Calculated properties

[LDA] HgBiOTe in Cmme, pressurized to 1.5 GPa: average DOS within approximately ±0.2 eV of the Fermi level = 0.624 states/eV per atom